AgCo4Ni3 (space group P3m1, no. 156), -1.5% (0001) biaxial strain | optB88-vdW | DOS within ~0.2 eV of E_F: 1.020 states/eV per atom | spin polarization near the Fermi level: -66.77 % | largest on-site spin moment: 1.634 Bohr magnetons
RuPd4CoSi3 (space group Amm2, no. 38) | optB86b-vdW | DOS within ~0.2 eV of E_F: 0.708 states/eV per atom
CaNiSi2 (space group P63/mmc, no. 194) | HISS | DOS within ~0.2 eV of E_F: 0.229 states/eV per atom | Hill-averaged shear modulus G_H: 49.73 GPa | Young's modulus (Voigt–Reuss–Hill average): 125.8 GPa | energy difference ΔE with respect to the Cmcm phase: -8.97 meV atom⁻¹ | ν_H: 0.265 | polycrystalline P-wave velocity: 6.458 km s⁻¹
Pt2Si3 (space group P63/mmc, no. 194), ε_[11-20] = -0.5%, uniaxial | GGA-PBEsol | DOS within ~0.2 eV of E_F: 0.289 states/eV per atom | strain energy per atom: 0.085 meV atom⁻¹ | uniaxial normal stress (compression negative): -0.390 GPa
MoNi2Cu (space group P4/mmm, no. 123) | rMS-RPBEl | DOS within ~0.2 eV of E_F: 0.724 states/eV per atom | mean carrier speed at the Fermi energy: 3.715 10⁵ m/s
Sc4ZrN5 (space group I4/m, no. 87), +0.5% (100) biaxial strain | HSE06 hybrid DFT | DOS within ~0.2 eV of E_F: 0.124 states/eV per atom | strain energy per atom: 0.906 meV atom⁻¹ | average in-plane stress (σ_xx + σ_yy)/2 (tensile > 0): 2.526 GPa
La3Si2C2 (space group I4/mmm) | DFT-LDA | DOS within ~0.2 eV of E_F: 0.704 states/eV per atom
ScTi2MnO6 (space group R3, no. 146) | GGA-PBEsol | DOS within ~0.2 eV of E_F: 0.391 states/eV per atom | spin polarization near the Fermi level: -98.35 % | largest on-site spin moment: 4.237 Bohr magnetons
Fe5Ge (space group P-3m1, no. 164) | AM05 | DOS within ~0.2 eV of E_F: 0.883 states/eV per atom | spin polarization near the Fermi level: -25.24 % | largest on-site spin moment: 2.465 Bohr magnetons
CoNiGeSi (space group Pm), -0.5% biaxial strain in the (001) plane | DFT-LDA | DOS within ~0.2 eV of E_F: 0.353 states/eV per atom
Mn2Ni3 (space group I4/mmm, no. 139) | GGA-PBEsol (remark: not the ground state; doubtful: it relaxed to a cell whose proportions differ from the given one's by over 8%) | DOS within ~0.2 eV of E_F: 1.217 states/eV per atom | spin polarization near the Fermi level: 11.33 % | largest on-site spin moment: 3.110 Bohr magnetons
MnFeGe (space group Pmmn), +1.6% biaxial strain in the (001) plane | HSE06 hybrid DFT | DOS within ~0.2 eV of E_F: 0.390 states/eV per atom | spin polarization near the Fermi level: -9.23 % | largest on-site spin moment: 3.660 Bohr magnetons